Pb2SrCs2Se4 (C2/m, No. 12), neutral Cs interstitial, 27-atom supercell, elemental reference states / DFT (PBEsol) (remark: doubtful) / defect formation energy 0.52 eV
(100)-oriented Ta2Ge surface (Pnma, No. 62), 10.2 Å thin film / r2SCAN meta-GGA / work function 3.66 eV